Simulation summary

PBEsol on HSE06 geometries run on silicon, Ge-Se pair (Ge_Si–Se_Si), charge +1, spin 1/2, about C3v symmetry, nucleus: Se with 3 Si at 2.49 to 2.51 Å and 1 Ge at 2.66 Å, part of the defect, 2.66 Å from the atom with the most spin (remark: probably depends on the cell's size; the isotropic part lacks core polarization; in a test radical the isotropic part was over 25% off the all-electron value) finished: isotropic part of the ⁷⁷Se hyperfine interaction = 1366 MHz, uniaxial hyperfine parameter (A∥ − A_iso)/2 of selenium-77 = -0.64 MHz